| crystal | space group | case | functional | result |
|---|---|---|---|---|
| Pt4Pd2GeSi2 | Immm, No. 71 | - | PBE | D(E) averaged from about 0.2 eV below to about 0.2 eV above EF 0.292 states/eV per atom |
| TaTi3Si2Ge2 | Pmmm, No. 47 | - | rSCAN | D(E) averaged from about 0.2 eV below to about 0.2 eV above EF 0.542 states/eV per atom |
| θ-TaN | P-6m2 | +2.4% uniaxial strain along [1-100], other dimensions held | vdW-DF | D(E) averaged from about 0.2 eV below to about 0.2 eV above EF 0.029 states/eV per atom; strain-induced change in total energy 11.59 meV per atom; uniaxial stress σ (positive in tension) 13.49 GPa |
| NiZn2Te3 | Imm2 | - | PBE | D(E) averaged from about 0.2 eV below to about 0.2 eV above EF 0.718 states/eV per atom |